DFT results

Task: estimate the DFT-r2SCAN result for SrZn2Pd3 [P6/mmm] (remark: doubtful: the cell and its end members may not have kept one structure).
Answer: mixing energy relative to SrZn5 and SrPd5 in the P6/mmm structure -354.2 meV per atom